Ag2MnGaSe4 (Fmm2) by PBEsol+DMFT => maximum long-time d-shell magnetic moment in the paramagnetic phase 4.218 Bohr magnetons, instantaneous d-shell moment (maximum over sites) 4.301 Bohr magnetons
TaMnPt2 (I4/mmm) by PBEsol+DMFT => maximum long-time d-shell magnetic moment in the paramagnetic phase 2.872 Bohr magnetons, instantaneous d-shell moment (maximum over sites) 3.190 Bohr magnetons
MnTe2 (R-3m) by PBEsol+DMFT => maximum long-time d-shell magnetic moment in the paramagnetic phase 3.076 Bohr magnetons, instantaneous d-shell moment (maximum over sites) 3.315 Bohr magnetons
IrCo3Ag (R3m) by PBEsol+DMFT => maximum long-time d-shell magnetic moment in the paramagnetic phase 1.101 Bohr magnetons, instantaneous d-shell moment (maximum over sites) 1.718 Bohr magnetons, mass enhancement m*/m 2.465
FeAlPb (I4mm) by PBEsol+DMFT => maximum long-time d-shell magnetic moment in the paramagnetic phase 1.567 Bohr magnetons, instantaneous d-shell moment (maximum over sites) 2.167 Bohr magnetons, mass enhancement m*/m 3.579
BaRhSeO6 (P312), on the lattice of BaRhTeO6 by PBEsol+DMFT => maximum long-time d-shell magnetic moment in the paramagnetic phase 0.790 Bohr magnetons, instantaneous d-shell moment (maximum over sites) 1.426 Bohr magnetons
LaPdPtGe2 (C2) by PBEsol+DMFT => maximum long-time d-shell magnetic moment in the paramagnetic phase 0.011 Bohr magnetons, instantaneous d-shell moment (maximum over sites) 0.742 Bohr magnetons, mass enhancement m*/m 1.006
murchisite (Cr5S6) (P-31c) by PBEsol+DMFT (remark: not the ground state) => maximum long-time d-shell magnetic moment in the paramagnetic phase 3.962 Bohr magnetons, instantaneous d-shell moment (maximum over sites) 4.096 Bohr magnetons